DFT results

PbCaGeO4 (space group #43)
functional: HSE
remark: doubtful: the cell and its end members may not have kept one structure
alloy formation enthalpy from the Fddd parent compounds Ca2GeO4 and Pb2GeO4: 0.965 meV atom⁻¹